Calculations on the tetragonal (P42/nmc) phase of HfO2 doped with Fe on 12.5% of cation sites, with 3.12% of the O sites vacant for charge compensation (stress-free, one quasi-random Hf28Fe4O62 cell) with r2SCAN+rVV10 (remark: not checked against measurements; the tetragonal cell is distorted, and is tetragonal only on average) yield a tr(ε∞)/3 of 4.92.

With r2SCAN+rVV10, we obtain for the tetragonal (P42/nmc) phase of HfO2 doped with Bi on 12.5% of cation sites, with 3.12% of the O sites vacant for charge compensation (stress-free, one quasi-random Hf28Bi4O62 cell) (remark: not checked against measurements; the tetragonal cell is distorted, and is tetragonal only on average) a tr(ε∞)/3 of 4.97.

Calculations on Ca,Nb-codoped polar orthorhombic Hf0.5Zr0.5O2 (Pca2₁) with 6.25% Ca and 12.5% Nb on the cation sites (stress-free, one quasi-random Hf13Zr13Nb4Ca2O64 cell) with DFT-PBEsol (remark: not checked against measurements) yield a tr(ε∞)/3 of 5.48.

Calculations on Hf0.5Zr0.5O2, tetragonal, S.G. P42/nmc, 12.5% of cation sites occupied by Ti (stress-free, one quasi-random Hf14Zr14Ti4O64 cell) with DFT-HSE06 (remark: not checked against measurements; the tetragonal cell is distorted, and is tetragonal only on average) yield a tr(ε∞)/3 of 4.66.

With DFT-r2SCAN, we obtain for monoclinic P21/c ZrO2 co-doped with Al (12.5%) and Mo (6.25%) on the cation sublattice (stress-free, one quasi-random Zr26Al4Mo2O64 cell) (remark: not checked against measurements; the monoclinic phase is strongly distorted) a tr(ε∞)/3 of 4.85.

Calculations on Nb-substituted orthorhombic Pca2_1 Hf0.5Zr0.5O2 (Nb on 12.5% of cation sites) compensated by vacancies on 3.12% of cation sites (stress-free, one quasi-random Zr14Hf13Nb4O64 cell) with r2SCAN+rVV10 (remark: not checked against measurements) yield a tr(ε∞)/3 of 5.05.

Calculations on the tetragonal (P42/nmc) phase of HfO2 doped with Gd on 6.25% of cation sites, with 1.56% of the O sites vacant for charge compensation (clamped to the polar phase's (111) plane at 0% biaxial strain, in its own lowest orientation, one quasi-random Hf30Gd2O63 cell) with DFT-PBEsol (remark: not checked against measurements; the tetragonal cell is distorted, and is tetragonal only on average) yield a tr(ε∞)/3 of 5.10.

With DFT-HSE06, we obtain for tetragonal (P42/nmc) ZrO2 with Sn on 6.25% of the cation sites and uncompensated vacancies on 3.12% of the O sites (stress-free, one quasi-random Zr30Sn2O62 cell) (remark: not checked against measurements) a tr(ε∞)/3 of 4.88.

With DFT-r2SCAN, we obtain for o-ZrO2:Si (Pca2₁, 6.25% of cations) with the dopants filling successive neighbouring cation planes stacked along [010] (stress-free, Zr30Si2O64 cell) (remark: not checked against measurements) a tr(ε∞)/3 of 4.92.

Calculations on monoclinic Hf0.75Zr0.25O2, space group P21/c, doped with aluminum (12.5% of cation sites) and containing 3.12% compensating oxygen vacancies (stress-free, one quasi-random Hf21Zr7Al4O62 cell) with DFT-PBEsol (remark: not checked against measurements) yield a tr(ε∞)/3 of 4.78.

Calculations on tetragonal (P42/nmc) ZrO2 with Zn on 9.38% of the cation sites and compensating vacancies on 4.69% of the O sites (stress-free, one quasi-random Zr29Zn3O61 cell) with DFT (LDA) (remark: not checked against measurements; the tetragonal cell is distorted, and is tetragonal only on average) yield a tr(ε∞)/3 of 5.37.

Calculations on ZrO2, tetragonal, S.G. P42/nmc, 3.12% of cation sites occupied by Ge (stress-free, one quasi-random Zr31GeO64 cell) with DFT (LDA) (remark: not checked against measurements) yield a tr(ε∞)/3 of 5.57.

With DFT-r2SCAN, we obtain for germanium-doped ZrO2, monoclinic P21/c polymorph, 9.38% cation-site doping (stress-free, one quasi-random Zr29Ge3O64 cell) (remark: not checked against measurements) a tr(ε∞)/3 of 4.78.

Calculations on tetragonal (P42/nmc) Hf0.5Zr0.5O2 with Sr on 3.12% of the cation sites and compensating vacancies on 1.56% of the O sites (stress-free, one quasi-random Zr16Hf15SrO63 cell) with DFT-PBEsol (remark: not checked against measurements) yield a tr(ε∞)/3 of 5.31.

Calculations on tetragonal ZrO2:Lu,Nb (P42/nmc, 6.25% Lu and 6.25% Nb relative to all cations) (stress-free, one quasi-random Zr28Lu2Nb2O64 cell) with DFT-r2SCAN (remark: not checked against measurements) yield a tr(ε∞)/3 of 5.08.

Calculations on P42/nmc-phase HfO2 whose cation sites are 6.25% Gd and whose anion sites are 3.12% F (stress-free, one quasi-random Hf30Gd2O62F2 cell) with DFT-r2SCAN (remark: not checked against measurements; the tetragonal cell is distorted, and is tetragonal only on average) yield a tr(ε∞)/3 of 4.62.